First-principles data

MgAl(PO4)F2 (#33)
functional: r2SCAN
volume: 9.8 Å³/atom

PtVSbS6 (#12)
functional: r2SCAN+rVV10
volume: 20.8 Å³/atom

Au3AlO4 (gold aluminum oxide) (#66)
functional: HSE06
calculated least direct gap: 0.62 eV

MgTe (P-3m1)
functional: an optimally tuned hybrid (PBE-based)
tuned share of exact exchange at short range: 35.9 %
spread of the Wannier function that it's tuned on: 4.48 Å²